Simulation summary

Q: What does r2SCAN on HSE06 geometries give for tungsten replacing hafnium in ordered Hf0.5Zr0.5O2 (Pc, No. 7) (polar orthorhombic phase, Hf and Zr in alternate (001) planes, charge -2, spin 1, about C1 symmetry, nucleus: Zr with 7 O at 2.06 to 2.33 Å and 1 W at 2.87 Å, 2.87 Å from the atom with the most spin) (remark: hardly checked against measurements for such a metal; this charge is never the stable one; the isotropic part lacks core polarization; in a test radical the isotropic part was over 25% off the all-electron value)?
A: The axial hyperfine parameter b of ⁹¹Zr (defined by A∥ = a + 2b) is 1.36 MHz.

Task: estimate the HSE06 result for the complex formed by yttrium replacing zirconium and aluminum replacing zirconium in monoclinic ZrO2 (P21/c, No. 14) (charge -1, spin 1/2, about C1 symmetry, nucleus: Zr with 7 O at 2.03 to 2.35 Å, 2.17 Å from the atom with the most spin) (remark: this charge is never the stable one; the isotropic part lacks core polarization).
Answer: axial hyperfine parameter b of ⁹¹Zr (defined by A∥ = a + 2b) -0.83 MHz